Simulation summary

one Sn atom on free-standing monolayer 1T-HfSe2 with two Se vacancies, one in each face and as close as they can be, at its deepest site by r2SCAN+rVV10 (remark: the spin state depends on the k-mesh) → m_Hirshfeld(Sn) 0.44 μB, total magnetization 2 μB